Crystal & System & Method & Remark & Mean energy of the majority-spin V d level in the valence band (above the valence band edge) [eV] & Bottom of the majority-spin V d level in the valence band (above the valence band edge) [eV] & Top of the majority-spin V d level in the valence band (above the valence band edge) [eV] & Filling of the majority-spin V d level in the valence band [%] & Share on V of the majority-spin V d level in the valence band [%] \\
\hline
0.781 at.% V-substituted Ge (Fd-3m, impurity density 3.4×10²⁰ cm⁻³) & periodic array of neutral dopants, at the undoped r2SCAN lattice, no spin-orbit coupling, conduction band edge taken at L & LAK on r²SCAN geometries & not checked against measurements & -0.66 & -0.97 & -0.47 & 100 & 47 \\